DFT results

TlZnInF6 (Imma) by r2SCAN meta-GGA → m_e*[010] 0.88 mₑ, electron m* (∥ a) 1.1 mₑ, electron mass parallel to the c-axis 2.4 mₑ
Ga2GeS4 (Cccm) by r2SCAN meta-GGA → m_e*[010] 0.35 mₑ, electron m* (∥ a) 0.91 mₑ, electron mass parallel to the c-axis 1.2 mₑ
Bi4Mn3ScO12 (No. 5) by r²SCAN+U → m_e*[010] 1.5 mₑ, electron mass parallel to the c-axis 18 mₑ
C17H22O5S (No. 1) by r²SCAN+rVV10 → m_e* (5° from [001]) 22 mₑ
Na4CdSi2Se6 (C2) by r2SCAN meta-GGA → m_e*[010] 0.46 mₑ, effective mass of electrons at an angle of 3° to [101] 1.2 mₑ, effective mass of electrons at an angle of 8° to [10−1] 2.6 mₑ
SrAl4Se7 (No. 31) by r²SCAN+rVV10 → electron m* (∥ a) 0.24 mₑ, electron mass parallel to the c-axis 0.85 mₑ, m_e*[010] 1.6 mₑ
K2LiPu3O12 (No. 166) by r2SCAN meta-GGA → electron mass m* in the basal (ab) plane 1.7 mₑ
CeYS3 (No. 62) by r2SCAN meta-GGA → m_e*[010] 0.55 mₑ, electron m* (∥ a) 0.78 mₑ, electron mass parallel to the c-axis 0.84 mₑ
RbLiO (No. 62) by r2SCAN meta-GGA → electron mass parallel to the c-axis 0.37 mₑ, m_e*[010] 0.47 mₑ, electron m* (∥ a) 0.48 mₑ
Cs2ReCl5F (I4mm) by r²SCAN+rVV10 → electron mass m* in the basal (ab) plane 23 mₑ
Li2HgGeO4 (No. 121) by r2SCAN meta-GGA → electron mass m* in the basal (ab) plane 0.31 mₑ, electron mass parallel to the c-axis 0.36 mₑ
Tl2UO4 (I4/mmm) by r2SCAN meta-GGA → electron mass m* in the basal (ab) plane 12 mₑ, electron mass parallel to the c-axis 18 mₑ
C4H10N4O2 (P21/c) by r²SCAN+rVV10 → m_e*[010] 1.8 mₑ, electron effective mass at 5° from the a axis 4.2 mₑ, effective mass of electrons at an angle of 5° to the normal of the ab plane 18 mₑ
C5H9CuNO5 (No. 2) by r²SCAN+rVV10 → electron m* (∥ a) 9.6 mₑ
KMnCrCl6 (P-31c) by r²SCAN+U+rVV10 → electron mass m* in the basal (ab) plane 19 mₑ
Cs2LiNbS4 (No. 2) by r²SCAN+rVV10 → effective mass of electrons at an angle of 23° to [110] 1.6 mₑ, m_e* (15° from [001]) 2.9 mₑ, effective mass of electrons at an angle of 9° to [1−10] 3.2 mₑ
Na2Lu2B2TeO10 (No. 14) by r2SCAN meta-GGA → effective mass of electrons at an angle of 4° to the normal of the ab plane 0.57 mₑ, m_e*[010] 0.66 mₑ, electron effective mass at 4° from the a axis 0.91 mₑ
Cs3Ce2YS6 (C2/m) by r²SCAN+rVV10 → m_e*[010] 0.62 mₑ, electron effective mass at 8° from the a axis 0.63 mₑ, effective mass of electrons at an angle of 8° to the normal of the ab plane 0.66 mₑ
BaLa2In2S7 (Pbam) by r2SCAN meta-GGA → electron mass parallel to the c-axis 0.24 mₑ, m_e*[010] 0.29 mₑ, electron m* (∥ a) 0.34 mₑ
Mg14CoVO16 (No. 47) by r²SCAN+U → electron mass parallel to the c-axis 4.6 mₑ
hexagonal perovskite rubidium magnesium hydride (No. 194) by r2SCAN meta-GGA → electron mass m* in the basal (ab) plane 0.39 mₑ, electron mass parallel to the c-axis 0.45 mₑ
AmBrCl2 (No. 6) by r²SCAN+rVV10 → m_e*[010] 14 mₑ, effective mass of electrons at an angle of 10° to [101] 32 mₑ, effective mass of electrons at an angle of 9° to [10−1] 45 mₑ
Ge2WF8 (No. 2) by r²SCAN+U+rVV10 → effective mass of electrons at an angle of 16° to [101] 5.8 mₑ, effective mass of electrons at an angle of 20° to [110] 21 mₑ
Rb2SiTeSe2 (C2/m) by r²SCAN+rVV10 → effective mass of electrons at an angle of 20° to the normal of the ab plane 0.67 mₑ, m_e*[010] 0.73 mₑ, electron effective mass at 20° from the a axis 1.8 mₑ